Calculated properties

[r2SCAN meta-GGA] Er2HfS5 (Pnma): average Bader volume of Er = 14.5 Å^3, average Bader volume of Hf = 12.1 Å^3, average Bader volume of S = 23.5 Å^3
[r2SCAN meta-GGA] Y6SbAs3P2 (C2/m): average Bader volume of Y = 15.6 Å^3, average Bader volume of Sb = 38.5 Å^3, average Bader volume of As = 34.0 Å^3, average Bader volume of P = 32.6 Å^3
[r2SCAN+rVV10] C14H17N5 (P-1): average Bader volume of C = 9.3 Å^3, average Bader volume of H = 6.1 Å^3, average Bader volume of N = 13.8 Å^3
[r2SCAN meta-GGA] Sc4Ta2In3C3 (C2/c): average Bader volume of Sc = 10.9 Å^3, average Bader volume of Ta = 16.1 Å^3, average Bader volume of In = 28.8 Å^3, average Bader volume of C = 15.0 Å^3
[r2SCAN+U] Cr5O2(PO4)2 (P-1): average Bader volume of Cr = 12.0 Å^3, average Bader volume of P = 2.8 Å^3, average Bader volume of O = 14.2 Å^3
[r2SCAN+rVV10] CdS (P63mc): average Bader volume of Cd = 20.5 Å^3, average Bader volume of S = 29.6 Å^3
[r2SCAN+rVV10] Cs2Sr2BiP (P4mm): average Bader volume of Cs = 45.4 Å^3, average Bader volume of Sr = 22.9 Å^3, average Bader volume of Bi = 67.3 Å^3, average Bader volume of P = 55.0 Å^3
[r2SCAN meta-GGA] BiAlO3 (R-3c): average Bader volume of Bi = 15.7 Å^3, average Bader volume of Al = 3.1 Å^3, average Bader volume of O = 11.7 Å^3
[r2SCAN+rVV10] C10H10Br4I2N2O2U (P-1): average Bader volume of Br = 40.8 Å^3
[r2SCAN meta-GGA] CaZn3 (R-3m): average Bader volume of Ca = 14.3 Å^3, average Bader volume of Zn = 19.6 Å^3
[r2SCAN meta-GGA] Rb3In3SnO8 (R-3m): average Bader volume of Rb = 22.9 Å^3, average Bader volume of In = 12.4 Å^3, average Bader volume of Sn = 10.4 Å^3, average Bader volume of O = 15.1 Å^3
[r2SCAN meta-GGA] Y2Au3Ga (Pmm2): average Bader volume of Y = 15.3 Å^3, average Bader volume of Au = 25.8 Å^3, average Bader volume of Ga = 19.3 Å^3